| compound | space group | system | functional | remark | result |
|---|---|---|---|---|---|
| Pt | Fm-3m | (5 -1 1) surface, unreconstructed (100) vicinal | RPBE on rescaled PBEsol geometries | not checked against measurements | work function 5.50 eV |
| individual Cr atom on an uncovered TaC(100) substrate | - | - | transition-state theory on rev-vdW-DF2 with r2SCAN+rVV10's prefactor | the same calculation in r2SCAN+rVV10 missed its lab check on barriers | rate per path of hopping in the easiest direction (25 °C) 4.9e+06 s⁻¹; rate per path of hopping in the easiest direction (100 °C) 6e+07 s⁻¹; rate per path of hopping in the easiest direction (250 °C) 1e+09 s⁻¹; rate per path of hopping in the easiest direction (400 °C) 5.1e+09 s⁻¹ |